Calculated properties

- clean Ru(0001) surface, tris(acetylacetonato)rhodium adsorbed on a full inhibitor layer of aniline (bound by aniline → C6H6N* + ½ H2; 1.9 per nm²), slab cell with a surface area of 1.57 nm²: r2SCAN+rVV10 closest approach of the molecule's H to any surface Ru atom 2.60 Å, h(Rh) of the precursor above the uppermost heavy atom of the unperturbed layer 3.9 Å, net Bader charge of the adsorbed molecule -0.06 e
- hydroxylated monoclinic ZrO2(-111), with 4.5 bridging OH per nm², carrying the product of O-H* + Ru(dmpd)2 → O-Ru(dmpd)* + Hdmpd, H2 adsorbed, slab cell with a surface area of 1.33 nm²: r2SCAN+rVV10 (remark: includes a rearrangement of the surface; the precursor's own reaction is doubtful) closest approach of the molecule's H to any surface Ru atom 1.73 Å, largest relative increase in intramolecular H–H bond length on adsorption 18 %, net Bader charge of the adsorbed molecule -0.06 e